Compound, Symmetry, System, Functional, Remark, Result
Zn7S4Se3, "Cm, monoclinic", "Al on the Zn site (Al_Zn) (site 4 of 7), 1 out of 14", HSE06 hybrid DFT, -, calculated width of the largest electronic gap close to EF 2.670 eV; calculated occupied-unoccupied gap 0.000 eV
CsSbCl6, "R-3, rhombohedral", "neutral Cl vacancy defect (Vac_Cl), supercell of 32 atoms", r2SCAN meta-GGA, -, net magnetic moment of the simulation cell (spin only) 1.001 Bohr magnetons; maximum spin magnetic moment on a single atom 0.207 Bohr magnetons
B2 CoGa, "Pm-3m, cubic", "Al on the Co site (Al_Co), 1 out of 16", N12, -, N(E) within ~0.4 eV of EF 0.551 states/eV per atom; spin polarization ratio near the Fermi energy 12.06 %; net magnetic moment of the simulation cell (spin only) 4.284 Bohr magnetons; maximum spin magnetic moment on a single atom 0.407 Bohr magnetons
AgAlSeS, "I2_12_12_1, orthorhombic", -, optB86b-vdW, -, ΔEf -0.73 eV/atom
Ti9Ge2Te16, R3m, far pair, r2SCAN meta-GGA, doubtful: it includes the strain energy of another functional's geometry, pairwise interaction energy ΔE_int (positive = repulsive) 0.146 eV
CdAl2S3Se, "P1, triclinic", "neutral Al self-interstitial (Al_i), supercell of 35 atoms", DFT (PBEsol), -, net magnetic moment of the simulation cell (spin only) 1 Bohr magnetons; maximum spin magnetic moment on a single atom 0.175 Bohr magnetons
Hf4ZrS8Te2, -, "neutral S vacancy (site 2 of 4) in a sheet, 30-atom cell, from the pure elements", DFT-LDA, doubtful: it includes the strain energy of another functional's geometry, formation enthalpy 3.52 eV
Zr3GaSe, Cmcm, -, HSE06 hybrid DFT, -, ΔEf -0.85 eV/atom
Mn-Pd-Sn compound Mn2Pd7Sn3, "I4/mmm, tetragonal", -, PBEsol+DMFT, -, maximum dynamically screened moment of a d shell in the paramagnetic state 3.985 Bohr magnetons; largest instantaneous d-shell magnetic moment 4.065 Bohr magnetons
A15 Mo3Ge, -, "Zn on the Mo site (Zn_Mo), 1 out of 24", DFT-LDA, -, N(E) within ~0.4 eV of EF 0.540 states/eV per atom
Ir-Rh compound Ir3Rh, -, "slab cut parallel to the (111) plane, ca. 9 Å thick", TM, -, calculated band gap 0.00 eV
hafnium zirconium cobalt silicide (HfZrCoSi2), "C2/m, monoclinic", "(010) surface plane, d_slab = 7.7 Å", r2SCAN meta-GGA, -, mean nearest-neighbour distance 2.428 angstrom; geometric slab thickness excluding atomic radii 6.293 angstrom; separation of the closest pair of atoms 2.164 angstrom
Cu-In compound Cu8In, "I4/mmm, tetragonal", -, r²SCAN+rVV10+SOC, -, cell volume per atom 12.3 Å³ per atom
Ga8P6AsSb, "Amm2, orthorhombic", -, PET-MAD-S 1.6+D3(BJ) (machine-learned potential), -, Voigt–Reuss–Hill shear modulus 45.25 GPa; polycrystalline Young's modulus (Hill) 112.9 GPa; Poisson's ratio (Voigt–Reuss–Hill average) 0.247; empirically estimated Vickers hardness 6.833 GPa
zirconium nickel germanide (ZrNiGe), "P6_3mc, hexagonal", "(10-10) surface plane, d_slab = 7.1 Å", PET-OMat-S (machine-learned potential), -, surface energy γ 2.05 J/m^2
fergusonite LaNbO4, C2/c, "(110) surface, 4.9 Å film", DFT (PBEsol), -, valence band maximum below the vacuum level 7.01 eV